crystal  space group  case  method  result
PtPd3Ni2Si3 (platinum palladium nickel silicide)  Amm2, no. 38  ε = +2% along [001], all other strain components zero  PET-OMAD-S (machine-learned potential)  energy relative to the unstrained structure 4.092 meV per atom; uniaxial stress (tension positive) 4.987 GPa
EuGa4 intermetallic  I4/mmm, no. 139  (001) plane strained biaxially by +4.5%, remaining dimensions unchanged  PET-OMat-S (machine-learned potential)  energy relative to the unstrained structure 27.78 meV per atom; mean in-plane stress (negative in compression) 4.268 GPa